Simulation summary

Compound  Symmetry  Case  Theory  Remark  Result
tetragonal strontium titanium trioxide  I4/mcm  Al atom occupying a Ti lattice site, charge +1, spin 1, about C1 symmetry, nucleus: O with 2 Ti at 1.90 to 2.04 Å and 2 Sr at 2.67 to 2.72 Å, 2.72 Å from the atom with the most spin, mean of 2 alike  HSE06  some of the distortion may be the host's own  p contribution to the site's PAW-sphere spin magnetisation 0.049 electrons
elemental silicon  -  substitutional Te next to an interstitial C atom, charge +2, atom: Te with 4 Si at 2.58 to 3.19 Å, part of the defect  PBEsol ΔSCF on r²SCAN geometries  such values missed their lab check, which had only other elements; one k-point can split like atoms by about 0.3 eV  Te 3d core-level binding energy shift relative to substitutional Te on the Si site in charge state +2 -0.62 eV
the gas-phase dissociation Mo(C6H6)(CO)3⁺ → Mo(CO)3 + C6H6⁺  -  -  ωB97M-V//ωB97X-D3(BJ)  not checked against measurements  dissociation energy at 0 K 4.77 eV
monoclinic HfO2 (P21/c)  -  lattice-matched to the polar phase's (011) plane under +3% biaxial strain, in its own preferred orientation by energy  LDA  not checked against measurements  ΔE vs. polar Pca21 film -26.8 meV per formula unit
C adatom on Ru(10-15) precovered with 8.9 CO per nm²  -  surface cell area 1.35 nm²  rev-vdW-DF2  this method missed its lab check on clean surfaces; the search may have missed a lower arrangement of the layer  ΔEf [CH4(g)/H2(g) reference] 1.06 eV; shift in adsorption energy vs. the clean surface (positive if weaker) 0.03 eV
adsorbate-free Mo (110) facet  -  C atom (bonded to H, 2 C and Ru; one of 3 alike) of intact adsorbed (2,4-dimethylpentadienyl)(ethylcyclopentadienyl)ruthenium, adsorbed at an areal density of 0.89/nm²  r²SCAN ΔSCF on r²SCAN+rVV10 geometries  its lab check passed, but had no case like this; partly dissociated, with a bond stretched by over 18%  binding energy of the C 1s photoemission line (zero at the Fermi level, calibrated using one measured line) 284.20 eV
low-density amorphous structure of InGaZnO4 at 4.75 grams per cubic centimetre  -  O atom (bonded to 2 In and 1 Zn; to 3 In and 1 Zn without the defect; 3.51 Å from the defect) at an O vacancy (charge 0; the missing O was bonded to 2 In and 1 Zn; nearest metals In at 1.8 Å, Zn at 2.2 Å, In at 2.5 Å, Ga at 3.3 Å and In at 3.6 Å)  r2SCAN  such values missed their lab check; a learned potential made the glass; includes a lasting rearrangement of the glass  nuclear quadrupole coupling constant C_Q of ¹⁷O 3.89 MHz; electric field gradient asymmetry parameter 0.57
moly disilicide  I4/mmm  Nb atom occupying a Si lattice site  r2SCAN  not checked against measurements  E_f − E_f,min for Nb sites, Mo-rich limit bounded by zero native defect formation energy 0.00 eV; E_f − E_f,min for Nb sites, Si-rich limit bounded by zero native defect formation energy 7.59 eV; defect formation energy relative to the lowest-energy Nb site, with chemical potentials halfway between their extremes 3.16 eV
gas-phase ion-pair formation e⁻ + Hf(NMe2)2(OMe) → Hf(NMe2)(OMe)⁺ + NMe2⁻ + e⁻  -  -  ωB97M-V//ωB97X-D3(BJ)  not checked against measurements  thermodynamic threshold (T = 0 K) 9.18 eV
α-cristobalite SiO2(101) with 4.9 single silanols per nm²  -  reaction O-H* + RuO4 → O-RuO3(OH)*, 1.63 nm² cell, gas at 10 Pa  transition-state theory on HSE06-D3(BJ)//r²SCAN+rVV10  r2SCAN+rVV10 missed its lab check on sticking probabilities; its electronic state is in doubt  lg(k_rev/s⁻¹), T = 250 °C 10.7
isolated neutral Nb–Ru atom pair  -  lowest state found, classical two-body scattering using the repulsive portion of V(R), COM collision energy  scalar-relativistic r²SCAN  not checked against measurements  elastic momentum-transfer cross section Qm at 100 eV 4.35 Å²; elastic momentum-transfer cross section Qm at 300 eV 2.96 Å²; elastic momentum-transfer cross section Qm at 1000 eV 1.75 Å²; elastic momentum-transfer cross section Qm at 3000 eV 0.929 Å²
CH2OH* → HCHO* + H* on the Si-terminated tetragonal WSi2(112) surface  -  -  r²SCAN+rVV10//rev-vdW-DF2  not checked against measurements  ΔrE for separately adsorbed species -0.78 eV
the gas-phase dissociation RuMeCl → RuMe + Cl  -  -  CCSD(T)//ωB97X-D3(BJ)  not checked against measurements; a ground state's spin is unsure  ΔE_diss(0 K) 3.75 eV
reaction AlH(acac)* → Al(acac)* + H* on Ir(111)  -  acac: acetylacetonate  harmonic transition-state theory on rev-vdW-DF2  this method missed its lab check on barriers; a stray imaginary mode, so a lower structure may lie near; no saddle was found on the path  base-10 logarithm of the forward reaction rate constant in s⁻¹ at 200 °C 12.5; base-10 logarithm of the forward reaction rate constant in s⁻¹ at 300 °C 12.7; base-10 logarithm of the forward reaction rate constant in s⁻¹ at 400 °C 12.9; base-10 logarithm of the per-site reverse rate constant in s⁻¹ at 300 °C and unit coverages 13.1
bimolecular oxidative-addition reaction between IrCl(CO)3(g) and NH3(g) producing IrH(NH2)Cl(CO)3(g)  -  -  transition-state theory with Eckart tunneling on PW6B95-D3(BJ)//ωB97X-D3(BJ)  the same calculation in ωB97M-V missed its lab check on rates; may be far slower at low pressure  base-10 logarithm of the limiting high-pressure rate constant k∞ in cm³ molecule⁻¹ s⁻¹ at 100 °C -38.0; base-10 logarithm of the limiting high-pressure rate constant k∞ in cm³ molecule⁻¹ s⁻¹ at 200 °C -32.9; base-10 logarithm of the limiting high-pressure rate constant k∞ in cm³ molecule⁻¹ s⁻¹ at 300 °C -29.5; base-10 logarithm of the limiting high-pressure rate constant k∞ in cm³ molecule⁻¹ s⁻¹ at 400 °C -27.0
Al3Ir  P6_3/mmc  geometry optimized at the r²SCAN level  LAK + Boltzmann transport with a constant mean free path  the same calculation in r2SCAN missed its lab check  single-band carrier concentration at 295 K from the absolute value of the mean RH 3.24 ×10²² cm⁻³; Hall mobility per nm of mean free path at 295 K 0.697 cm² V⁻¹ s⁻¹
gaseous NF3  -  name: nitrogen trifluoride  PBE0-D3(BJ)//ωB97X-D3(BJ)  -  vertical ionization energy 13.38 eV
Si0.5Ge0.5(100)-2×1 with one H saturating the dangling bond of each dimer atom  -  etch step (*Ge)(*GeH)(*Si)Si(OH) + H2O(g) + H2O(g) → (*Ge)(*GeH)Si(OH)2 + *SiH + H2O(g) (H2O breaking the Si-Si back bond, with a second H2O as the proton's relay), initial d(Si–O) = 1.66 Å, d(Si–Si) = 2.36 Å, d(Si–Ge) = 2.41 and 2.47 Å at the reacting Si, 2.36 Å bond cleaved, 1.22 nm² supercell  r²SCAN+rVV10  one random arrangement of the alloy  lower-bound value of the transition structure's imaginary frequency 290 1/cm
carbon  Fd-3m  substitutional F, q = +2, 1 unpaired spin  HSE06  from a small supercell, whose images affect the defect strongly  shortest F–C interatomic distance 1.48 Å; k_stretch(F–C) for the nearest C 2.2 eV/Å²; F–C distance (2nd to 3rd nearest C atoms) 1.91 Å; bond-stretching force constant between fluorine and each of its 2nd to 3rd closest carbon atoms 0.0 eV/Å²; F–C distance (4th nearest C atom) 1.92 Å; k_stretch(F–C) for the 4th nearest C -1.8 eV/Å²
unsupported 6-cation-layer ZrO2 (010) slab cleaved from the monoclinic P21/c phase  -  1 H2O adsorbed on each surface per 27 Å² cell  PBEsol on r²SCAN+rVV10 geometries  the same calculation in r2SCAN+rVV10 missed its lab check  surface energy σ (mean of both faces, relative to the crystal and free H2O at 0 K) 0.58 J m-2; integral adsorption energy per H2O, starting from the uncovered film (negative for exothermic uptake) -1.263 eV
reaction Ni(iPr-amd)* → Ni(CH3CH(CH3)NC(CH2)NCH(CH3)CH3)* + H* on Si-terminated NiSi2(111)  -  iPr-amd: N,N'-diisopropylacetamidinate  harmonic transition-state theory on optB88-vdW//rev-vdW-DF2  the same calculation in rev-vdW-DF2 missed its lab check on barriers; the barrier may be too low, as DFT didn't follow the whole path  base-10 logarithm of the forward reaction rate constant in s⁻¹ at 200 °C -1.2; base-10 logarithm of the forward reaction rate constant in s⁻¹ at 300 °C 1.2; base-10 logarithm of the forward reaction rate constant in s⁻¹ at 400 °C 2.9; base-10 logarithm of the per-site reverse rate constant in s⁻¹ at 300 °C and unit coverages 6.9
the gas-phase reaction [BH2F]2 → 2 BH2F  -  -  PBE0-D3(BJ)  not checked against measurements  enthalpy change of dissociation at 298 K 84.3 kJ/mol; ΔS(298 K, 1 bar) for the reaction 165 J/(mol K)
gaseous GaF(NH2)  -  name: amidofluorogallium  ωB97M-V without VV10//ωB97X-D3(BJ)  not checked against measurements  mean static electronic polarizability ⟨α⟩ 6.22 Å3
Rh single atom on a free-standing 1H-WS2 monolayer with a single O-for-S substitution in the top S layer  -  -  RPBE on r²SCAN+rVV10 geometries  the same calculation in r2SCAN+rVV10 missed its lab check  depth of the deepest binding site below the free-atom energy (positive if bound) 2.06 eV; ETS − E_free atom for penetration through the sheet 3.24 eV; energy change from an adatom on the pristine sheet to the most stable site -0.01 eV; energy relative to an adatom on the pristine sheet at the transition state for passing through 5.29 eV